Simulation summary

formula; symmetry; case; method; result
CrVF6; #148; -; DFT-r2SCAN; magnetization M 0.62 μ_B/atom
NbRh4Al; #216; cell parameters taken from NbCo4Al; DFT-r2SCAN; incompressibility 636 GPa